r2SCAN-D4//ωB97X-D3(BJ) gives the gas-phase dissociative electron attachment e⁻ + SiMe(OEt)3 → SiMe(OEt)2⁻ + OEt (remark: not checked against measurements; a structure keeps a stray imaginary mode) a 0 K thermochemical threshold energy of 3.89 eV.

B2GP-PLYP-D3(BJ)//ωB97X-D3(BJ) gives the Ni(PF3)⁻ + CO channel of dissociative attachment to Ni(CO)(PF3) in the gas phase (remark: not checked against measurements) a 0 K thermochemical threshold energy of 1.07 eV.

CCSD(T)//ωB97X-D3(BJ) gives the gas-phase dissociative electron attachment e⁻ + Si(OH)(OtBu) → Si(OH)⁻ + OtBu (remark: not checked against measurements) a 0 K thermochemical threshold energy of 4.51 eV.

B2GP-PLYP-D3(BJ)//ωB97X-D3(BJ) predicts that the gas-phase ion-pair formation e⁻ + Sn(acac)2 → Sn(acac)⁺ + acac⁻ + e⁻ (acac: acetylacetonato) (remark: not checked against measurements) has a 0 K thermochemical threshold energy of 6.49 eV.